Task: estimate the PBEsol result for Ga$_3$NPAs (P3m1) (under biaxial strain of -2.4% in the (11-20) plane).
Answer: volume per atom 17.7 Å³/atom

Q: What does PBE give for ZrGeO$_4$ (P-4m2)?
A: The CBM effective mass is 0.26 m₀.

Q: What does revPBE+D3 give for ordered GaP$_{0.5}$As$_{0.5}$ (F-43m)?
A: The relative energy vs. R3m ordering is -0.003 meV atom⁻¹.

Task: estimate the PBEsol result for TiTaSiGe (Pmm2) (+1.6% biaxial strain in the (010) plane).
Answer: calculated energy gap 0.00 eV